First-principles data

| compound | space group | method | remark | bulk over shear modulus | longitudinal sound speed [km/s] | transverse sound speed [km/s] | mean sound speed [km/s] | Debye temperature [K] | minimum lattice thermal conductivity [W/(m K)] |
|---|---|---|---|---|---|---|---|---|---|
| C4H14CoN2O6P2 | No. 15 | r2SCAN+rVV10 | - | 3.59 | 4.05 | 1.83 | 2.06 | 293 | 0.98 |
| Ta3MnB7 | Cmcm | r²SCAN | metallic, and in good metals electrons carry most of the heat | 1.40 | 7.34 | 4.44 | 4.91 | 703 | 2.1 |
| Ni3ZrS3 | R-3 | r²SCAN | metallic, and in good metals electrons carry most of the heat | 2.02 | 6.04 | 3.30 | 3.68 | 445 | 1.2 |
| AlCu7Y2 | No. 115 | r²SCAN | metallic, and in good metals electrons carry most of the heat | 3.69 | 4.64 | 2.07 | 2.34 | 276 | 0.77 |
| orthorhombic NaClO4 | Cmcm | r²SCAN | - | 2.05 | 4.09 | 2.22 | 2.48 | 313 | 0.85 |
| SrFe3P3O12 | No. 74 | r2SCAN+U | - | 2.00 | 7.06 | 3.87 | 4.31 | 558 | 1.6 |
| Ni12Yb2As7 | No. 174 | r²SCAN | metallic, and in good metals electrons carry most of the heat | 3.29 | 4.81 | 2.24 | 2.52 | 315 | 0.91 |
| Ti3PdZn2 | P4mm | r²SCAN | metallic, and in good metals electrons carry most of the heat | 2.24 | 5.66 | 2.99 | 3.35 | 400 | 1.0 |
| InAg | No. 59 | r²SCAN | metallic, and in good metals electrons carry most of the heat | 6.69 | 3.00 | 1.06 | 1.20 | 131 | 0.38 |
| NiCeB4 | No. 139 | r²SCAN | metallic, and in good metals electrons carry most of the heat | 1.27 | 7.90 | 4.89 | 5.40 | 738 | 2.1 |
| β-cadmium diphosphide | - | r²SCAN | - | 2.07 | 4.98 | 2.70 | 3.01 | 313 | 0.71 |
| MnMgN2 | No. 166 | r²SCAN | - | 1.26 | 9.55 | 5.93 | 6.54 | 934 | 2.7 |
| SnCu3Cs2F12 | No. 166 | r²SCAN | - | 2.03 | 3.82 | 2.08 | 2.32 | 271 | 0.68 |
| rhombohedral lithium iron(III) phosphate | - | r2SCAN+U | - | 1.91 | 7.46 | 4.14 | 4.61 | 612 | 1.7 |
| orthorhombic aluminum tungstate | - | r²SCAN | - | 1.30 | 4.70 | 2.90 | 3.20 | 383 | 0.94 |
| RhVTaTi | No. 99 | r²SCAN | metallic, and in good metals electrons carry most of the heat | 2.32 | 5.16 | 2.70 | 3.02 | 362 | 0.95 |
| PtRh2Ru2 | No. 164 | r²SCAN | metallic, and in good metals electrons carry most of the heat | 1.96 | 5.89 | 3.24 | 3.62 | 447 | 1.2 |
| P4ON6 | Pnnm | r²SCAN | - | 2.17 | 10.1 | 5.41 | 6.05 | 765 | 2.1 |
| Y5Se6 | C2/m | r2SCAN+rVV10 | metallic, and in good metals electrons carry most of the heat | 1.60 | 4.78 | 2.79 | 3.10 | 314 | 0.67 |
| Hf3Ru4Ge | Pmmm | r²SCAN | metallic, and in good metals electrons carry most of the heat | 1.99 | 5.25 | 2.88 | 3.21 | 379 | 0.96 |
| Sn2Al2La3 | No. 71 | r²SCAN | metallic, and in good metals electrons carry most of the heat | 1.53 | 4.43 | 2.62 | 2.90 | 280 | 0.57 |
| Nb12Li7O24 | No. 2 | r²SCAN | metallic, and in good metals electrons carry most of the heat | 1.73 | 6.33 | 3.62 | 4.02 | 540 | 1.5 |
| Sm2Te4O11 | No. 15 | r²SCAN | - | 1.50 | 4.14 | 2.46 | 2.73 | 328 | 0.83 |
| MnTiSe3 | P21/m | r2SCAN+rVV10 | - | 1.79 | 3.58 | 2.03 | 2.26 | 241 | 0.55 |
| Bi2GaMg3 | No. 12 | r2SCAN+rVV10 | metallic, and in good metals electrons carry most of the heat | 3.74 | 3.09 | 1.37 | 1.55 | 160 | 0.39 |
| Mg5Pd6As | Cmmm | r²SCAN | metallic, and in good metals electrons carry most of the heat | 4.87 | 4.35 | 1.75 | 1.98 | 236 | 0.70 |
| columbite calcium metaniobate | - | r²SCAN | - | 1.97 | 6.19 | 3.41 | 3.80 | 486 | 1.3 |
| Al3Zn2Hf | No. 65 | r²SCAN | metallic, and in good metals electrons carry most of the heat | 1.54 | 5.40 | 3.18 | 3.53 | 417 | 1.0 |
| Ga4ZnIr3Y2 | No. 115 | r²SCAN | metallic, and in good metals electrons carry most of the heat | 4.55 | 4.15 | 1.71 | 1.94 | 221 | 0.62 |
| AlPdHf | No. 189 | r²SCAN | metallic, and in good metals electrons carry most of the heat | 2.21 | 4.98 | 2.65 | 2.96 | 341 | 0.85 |
| Ga2Zn2Ni3 | No. 166 | r²SCAN | metallic, and in good metals electrons carry most of the heat | 2.15 | 5.31 | 2.84 | 3.17 | 404 | 1.1 |
| double perovskite strontium aluminum tantalate | - | r²SCAN | - | 1.58 | 7.18 | 4.21 | 4.66 | 610 | 1.7 |